CoIr₃ in R-3m | r2SCAN | L* value 89 | a* 1 | b* 3 | metric chroma C*ab 4
Rh₂AuAl in P4/mmm | r2SCAN | L* value 80 | a* 0.00 | b* -2 | metric chroma C*ab 2
BaAu₂ZnSn in I-4m2 | r2SCAN | L* value 83 | a* 1 | b* -2 | metric chroma C*ab 2
Fe₆ZnGe₆ in P6/mmm | r2SCAN | L* value 79 | a* -1 | b* 2 | metric chroma C*ab 3
L12 TiPd₃ | r2SCAN | L* value 86 | a* -1 | b* 10 | metric chroma C*ab 10
BaCuGa₂Si in Imm2 | r2SCAN | L* value 79 | a* -4 | b* -1 | metric chroma C*ab 4
Sm₂Mn₃Cu₉P₇ in P-6 | r2SCAN | L* value 76 | a* -1 | b* 3 | metric chroma C*ab 3
LaRh₆GeSb₃ in P-6m2 | r2SCAN | L* value 78 | a* -4 | b* 3 | metric chroma C*ab 5
La2Pd4InAl3 in P-4m2 | r2SCAN | L* value 83 | a* -4 | b* 16 | metric chroma C*ab 16
La₂GeAs in Cmcm | r2SCAN+rVV10 | L* value 68 | a* 0.00 | b* -1 | metric chroma C*ab 1
VNiB2 in Pnma | r2SCAN | L* value 76 | a* 0.00 | b* 3 | metric chroma C*ab 3
TbS₂ in P4/nmm | r2SCAN | L* value 71 | a* 9 | b* 44 | metric chroma C*ab 45
ZrTa₂Nb₆ in C2/m | r2SCAN | L* value 77 | a* 4 | b* 0.00 | metric chroma C*ab 4
ZnZr₄S₈ in R-3m | r2SCAN | L* value 61 | a* -6 | b* -11 | metric chroma C*ab 13
ZrAl₂ in P6₃/mmc | r2SCAN | L* value 79 | a* 0.00 | b* 1 | metric chroma C*ab 1
YMg4Al2 in Cmmm | r2SCAN | L* value 85 | a* 2 | b* -2 | metric chroma C*ab 3
AgSc₆S₄ in Cmcm | r2SCAN | L* value 75 | a* 4 | b* 14 | metric chroma C*ab 14
Sc₂Pd₃Si in P6₃/mmc | r2SCAN | L* value 79 | a* 4 | b* 1 | metric chroma C*ab 5
YFeNi in Imma | r2SCAN | L* value 80 | a* 1 | b* 4 | metric chroma C*ab 4
Tl₂Sn₃Te₄ in C2/m | r2SCAN+rVV10 | L* value 82 | a* 1 | b* -2 | metric chroma C*ab 3
HfZrBiP in P-6m2 | r2SCAN | L* value 73 | a* 0.00 | b* 1 | metric chroma C*ab 2
BaCaZn₁₇ in R3m | r2SCAN | L* value 88 | a* -1 | b* -1 | metric chroma C*ab 1
PtAgAu in C2/m | r2SCAN | L* value 81 | a* 0.00 | b* 4 | metric chroma C*ab 4
hexagonal CuS | r2SCAN | L* value 50 | a* -5 | b* -17 | metric chroma C*ab 17
Ti₂VGa in P4/mmm | r2SCAN | L* value 77 | a* 3 | b* -3 | metric chroma C*ab 4
GaSn₂ in R-3m | r2SCAN | L* value 94 | a* -1 | b* -1 | metric chroma C*ab 2
YPd₆In₅ in Cmmm | r2SCAN | L* value 78 | a* 1 | b* 4 | metric chroma C*ab 4
PtBi₂Te in R-3m | r2SCAN+rVV10 | L* value 92 | a* -1 | b* 4 | metric chroma C*ab 4
ZrRhPtAu in Pmmm | r2SCAN | L* value 83 | a* -1 | b* 0.00 | metric chroma C*ab 1
La₂MgRh₅B₂ in P4/mbm | r2SCAN | L* value 73 | a* 1 | b* 1 | metric chroma C*ab 1
Sr3AuIn in C2/m | r2SCAN | L* value 80 | a* 0.00 | b* 1 | metric chroma C*ab 1
NbNiPt₅ in P4/mmm | r2SCAN | L* value 81 | a* 0.00 | b* -5 | metric chroma C*ab 5